When Mo3NiB3 (Cmcm) is calculated with derived from a sum over the Fermi surface (r2SCAN on LDA's structure, without spin-orbit coupling), the largest plasma frequency divided by the smallest is 1.13.